At the PBEsol on r2SCAN+rVV10 geometries level, perovskite SrTiO3 with 2 substitutional Y_Ti and 1 V_O in 4 formula units (lowest-energy configuration found, zero stress, space group Pm, pseudocubic axes with a ≤ b ≤ c) (remark: this method missed its lab check) shows an optical permittivity along a of 4.47, an optical permittivity along b of 4.56 and an optical permittivity along c of 4.16.
According to PBEsol, anatase TiO2 with 2 In for Ti and 2 Cl for O in 8 formula units (lowest arrangement found, stress-free, space group Cm, the ideal anatase cell's axes a ≤ b) (remark: the same calculation in PBEsol on the r2SCAN+rVV10 structure missed its lab check; the anatase cell is probably only metastable) has an optical permittivity along a of 5.05, an optical permittivity along b of 4.56 and an optical permittivity along c of 4.96.
At the PBEsol on r2SCAN+rVV10 geometries level, a (100) superlattice of rutile TiO2 and SiO2 (7 and 1 cation planes in turn, stress-free, space group P2/m, the ideal rutile cell's axes) (remark: this method missed its lab check) shows an optical permittivity along a of 6.71, an optical permittivity along b of 6.72 and an optical permittivity along c of 8.31.
According to LDA, Be-substituted rocksalt MgO (1 Be_Mg per 16-f.u. cell) (+2% biaxial strain in the (001) film plane, Cm symmetry, axes of the pseudocubic cell with a ≤ b) (remark: the same calculation in PBEsol on the r2SCAN+rVV10 structure missed its lab check) has an optical permittivity along a of 3.18, an optical permittivity along b of 3.18 and an optical permittivity along c of 3.12.
At the LDA level, rutile TiO2 with 4 Al for Ti and 4 Sb for Ti in 8 formula units (lowest arrangement found, stress-free, space group P-421m, the ideal rutile cell's axes a ≤ b) (remark: the same calculation in PBEsol on the r2SCAN+rVV10 structure missed its lab check) shows an optical permittivity along a of 3.98, an optical permittivity along b of 3.98 and an optical permittivity along c of 4.24.
According to PBEsol on r2SCAN+rVV10 geometries, the 4-formula-unit SrTiO3 perovskite supercell with 1 Hf substituted for Ti ((001)-oriented film under -3% biaxial strain, space group P4, pseudocubic setting with a ≤ b) (remark: this method missed its lab check; for one orientation of the dopants) has an optical permittivity along a of 5.68, an optical permittivity along b of 5.68 and an optical permittivity along c of 5.31.
At the PBEsol on r2SCAN+rVV10 geometries level, perovskite SrTiO3 with 1 In for Ti and 1 Ta for Ti in 8 formula units (lowest arrangement found, stress-free, space group P1, pseudocubic axes a ≤ b ≤ c) (remark: this method missed its lab check; functionals give different space groups) shows an optical permittivity along a of 5.66, an optical permittivity along b of 5.65 and an optical permittivity along c of 5.45.
At the LDA level, perovskite CaTiO3 with 1 Ge for Ti in 8 formula units (stress-free, space group P-1, pseudocubic axes a ≤ b ≤ c) (remark: the same calculation in PBEsol on the r2SCAN+rVV10 structure missed its lab check) shows an optical permittivity along a of 6.00, an optical permittivity along b of 6.04 and an optical permittivity along c of 6.03.
At the PBEsol level, Hf-substituted rutile TiO2 (1 Hf_Ti per 8-f.u. cell) (P-1 phase in a (101) film epitaxially constrained to the IrO2 lattice, referred to ideal rutile axes) (remark: the same calculation in PBEsol on the r2SCAN+rVV10 structure missed its lab check; for one orientation of the dopants) shows an optical permittivity along a of 7.03, an optical permittivity along b of 6.75 and an optical permittivity along c of 8.08.
At the PBEsol on r2SCAN+rVV10 geometries level, anatase TiO2 co-doped with 1 Al and 1 P on Ti sites per 16 formula units (most favorable arrangement found, P1 symmetry, no external stress, a ≤ b in the ideal anatase frame) (remark: this method missed its lab check) shows an optical permittivity along a of 6.48, an optical permittivity along b of 5.99 and an optical permittivity along c of 5.62.
At the LDA level, the 8-formula-unit SrTiO3 perovskite supercell with 6 Hf substituted for Ti (P21, one SQS, σij = 0, pseudocubic frame with a ≤ b ≤ c) (remark: the same calculation in PBEsol on the r2SCAN+rVV10 structure missed its lab check) shows an optical permittivity along a of 4.81, an optical permittivity along b of 4.83 and an optical permittivity along c of 4.70.
According to LDA, a superlattice of alternating rutile TiO2 and HfO2 layers in the (001) orientation (1 and 1 cation planes in turn, stress-free, space group Cmm2, the ideal rutile cell's axes a ≤ b) (remark: the same calculation in PBEsol on the r2SCAN+rVV10 structure missed its lab check) has an optical permittivity along a of 5.69, an optical permittivity along b of 5.69 and an optical permittivity along c of 6.10.
According to PBEsol on r2SCAN+rVV10 geometries, anatase TiO2 with 1 Ti replaced by Sn in a supercell of 16 formula units (space group P-4m2, zero stress, ideal anatase axes with a ≤ b) (remark: this method missed its lab check) has an optical permittivity along a of 6.61, an optical permittivity along b of 6.61 and an optical permittivity along c of 6.11.
According to LDA, Sn-substituted rutile TiO2 (1 Sn_Ti per 8-f.u. cell) ((001)-oriented film under 0% epitaxial strain, C2/m symmetry, axes of the ideal rutile cell, a ≤ b) (remark: the same calculation in PBEsol on the r2SCAN+rVV10 structure missed its lab check) has an optical permittivity along a of 6.89, an optical permittivity along b of 6.89 and an optical permittivity along c of 8.12.
According to PBEsol on r2SCAN+rVV10 geometries, oxygen-deficient Al-doped rutile TiO2 (2 Ti-site Al and 1 O vacancy in 16 f.u.) ((110) film commensurately strained to a MoO2 substrate, minimum-energy configuration among those examined, C2, ideal rutile axes ordered a ≤ b) (remark: this method missed its lab check; the rutile cell can't hold a distortion that may lower it; for one orientation of the dopants) has an optical permittivity along a of 5.75, an optical permittivity along b of 5.75 and an optical permittivity along c of 7.38.
At the PBEsol level, perovskite-structured SrTiO3 ((111) film at +2% biaxial strain, space group Cc, pseudocubic axes a ≤ b ≤ c) (remark: the same calculation in PBEsol on the r2SCAN+rVV10 structure missed its lab check; functionals give different space groups) shows an optical permittivity along a of 5.82, an optical permittivity along b of 5.95 and an optical permittivity along c of 5.93.
At the LDA level, the 4-formula-unit SrTiO3 perovskite supercell with 1 Zr substituted for Ti ((001)-oriented film under +3% biaxial strain, space group P1, pseudocubic setting with a ≤ b) (remark: the same calculation in PBEsol on the r2SCAN+rVV10 structure missed its lab check; for one orientation of the dopants) shows an optical permittivity along a of 5.30, an optical permittivity along b of 5.30 and an optical permittivity along c of 5.58.
At the PBEsol on r2SCAN+rVV10 geometries level, perovskite SrTiO3 with 4 Y for Sr and 4 Al for Ti in 8 formula units (one quasi-random cell, stress-free, space group P1, pseudocubic axes a ≤ b ≤ c) (remark: this method missed its lab check) shows an optical permittivity along a of 5.17, an optical permittivity along b of 5.18 and an optical permittivity along c of 5.08.
According to LDA, anatase TiO2 with 3 Sc for Ti and 1 interstitial Sc in 16 formula units (lowest arrangement found, stress-free, space group P1, the ideal anatase cell's axes a ≤ b) (remark: the same calculation in PBEsol on the r2SCAN+rVV10 structure missed its lab check) has an optical permittivity along a of 6.27, an optical permittivity along b of 5.99 and an optical permittivity along c of 5.68.
According to PBEsol, a perovskite BaTiO3 supercell of 8 formula units with 1 Ti replaced by Y and another 1 by Nb (most stable configuration found, fully relaxed, monoclinic Cm, pseudocubic a ≤ b ≤ c) (remark: the same calculation in PBEsol on the r2SCAN+rVV10 structure missed its lab check) has an optical permittivity along a of 5.50, an optical permittivity along b of 5.50 and an optical permittivity along c of 5.27.
According to PBEsol, a SrTiO3-based perovskite alloy with 1 La on the Sr sublattice and 1 Al on the Ti sublattice per 4 formula units (lowest arrangement found, (110) film at -2% biaxial strain, space group Pm, pseudocubic axes a ≤ b) (remark: the same calculation in PBEsol on the r2SCAN+rVV10 structure missed its lab check; for one orientation of the dopants; its symmetry isn't settled) has an optical permittivity along a of 5.72, an optical permittivity along b of 5.72 and an optical permittivity along c of 5.66.
At the LDA level, Ge-substituted rutile TiO2 (3 Ge_Ti per 8-f.u. cell) (one quasi-random cell, stress-free, space group C2/m, the ideal rutile cell's axes a ≤ b) (remark: the same calculation in PBEsol on the r2SCAN+rVV10 structure missed its lab check) shows an optical permittivity along a of 6.04, an optical permittivity along b of 6.04 and an optical permittivity along c of 7.04.
According to LDA, anatase TiO2 ((112) film at +2% biaxial strain, space group C2/c, the ideal anatase cell's axes a ≤ b) (remark: the same calculation in PBEsol on the r2SCAN+rVV10 structure missed its lab check) has an optical permittivity along a of 6.90, an optical permittivity along b of 6.90 and an optical permittivity along c of 6.35.
At the PBEsol level, Ca3Hf2O7 in the Ruddlesden-Popper structure ((001) film at -2% biaxial strain, space group Cmc21, the ideal Ruddlesden-Popper cell's axes a ≤ b) (remark: the same calculation in PBEsol on the r2SCAN+rVV10 structure missed its lab check) shows an optical permittivity along a of 4.23, an optical permittivity along b of 4.23 and an optical permittivity along c of 4.18.
According to PBEsol, the 8-formula-unit SrTiO3 perovskite supercell with 2 Ba substituted for Sr (one fully relaxed SQS supercell, Cm symmetry, apc ≤ bpc ≤ cpc) (remark: the same calculation in PBEsol on the r2SCAN+rVV10 structure missed its lab check) has an optical permittivity along a of 6.25, an optical permittivity along b of 6.11 and an optical permittivity along c of 6.11.
According to PBEsol on r2SCAN+rVV10 geometries, an anatase TiO2 supercell of 16 formula units with 1 Ti replaced by Zn and 1 O vacancy (most favorable arrangement found, cell and ions relaxed, space group Pm, axes referred to ideal anatase, a ≤ b) (remark: this method missed its lab check) has an optical permittivity along a of 6.56, an optical permittivity along b of 6.14 and an optical permittivity along c of 5.97.
According to r2SCAN+rVV10, anatase TiO2 with 2 Al for Ti and 2 Cl for O in 8 formula units (lowest arrangement found, stress-free, space group P-1, the ideal anatase cell's axes a ≤ b) (remark: not checked against measurements; from finite fields, so perhaps 2-3% low) has an optical permittivity along a of 4.59, an optical permittivity along b of 4.72 and an optical permittivity along c of 4.09.
At the PBEsol on r2SCAN+rVV10 geometries level, the 8-formula-unit SrHfO3 perovskite supercell with 2 Ba substituted for Sr (single quasirandom supercell, fully relaxed at zero pressure, P21/m phase, pseudocubic lattice parameters a ≤ b ≤ c) (remark: this method missed its lab check) shows an optical permittivity along a of 4.50, an optical permittivity along b of 4.50 and an optical permittivity along c of 4.55.
According to PBEsol on r2SCAN+rVV10 geometries, a rutile TiO2 supercell (16 formula units) containing 1 interstitial H plus 1 Ga substituting for Ti (lowest-energy configuration in the search, zero-stress geometry, symmetry P1, a ≤ b along the parent rutile axes) (remark: this method missed its lab check; the rutile cell can't hold a distortion that may lower it) has an optical permittivity along a of 6.86, an optical permittivity along b of 6.93 and an optical permittivity along c of 8.24.
At the PBEsol on r2SCAN+rVV10 geometries level, rs-MgO ((001) epitaxial film at a biaxial misfit strain of -1%, I4/mmm phase, pseudocubic axes chosen so that a ≤ b) (remark: this method missed its lab check) shows an optical permittivity along a of 3.12, an optical permittivity along b of 3.12 and an optical permittivity along c of 3.16.
At the PBEsol level, rock-salt MgO with 2 Be for Mg in 16 formula units (one quasi-random cell, (111) film at -1% biaxial strain, space group P1, pseudocubic axes a ≤ b ≤ c) (remark: the same calculation in PBEsol on the r2SCAN+rVV10 structure missed its lab check) shows an optical permittivity along a of 3.19, an optical permittivity along b of 3.19 and an optical permittivity along c of 3.21.
According to PBEsol, a SrTiO3-based perovskite alloy with 4 La on the Sr sublattice and 4 Ga on the Ti sublattice per 8 formula units (P1, one SQS, σij = 0, pseudocubic frame with a ≤ b ≤ c) (remark: the same calculation in PBEsol on the r2SCAN+rVV10 structure missed its lab check) has an optical permittivity along a of 5.43, an optical permittivity along b of 5.41 and an optical permittivity along c of 5.50.